crystal & case & functional & remark & nuclear quadrupole coupling constant C_Q of ¹⁷O [MHz] \\
\hline
amorphous InGaZnO4 & O atom (bonded to 1 In, 1 Ga and 1 Zn; 2.79 Å from the defect) at an O vacancy holding two H (charge +2; as one H on metal and a hydroxyl; the missing O was bonded to 3 In and 1 Zn; nearest metals Zn at 1.7 Å, In at 2.2 Å, In at 2.3 Å, In at 2.5 Å and Zn at 3.0 Å) & HSE06 on r2SCAN geometries & such values missed their lab check; a learned potential made the glass & 3.98 \\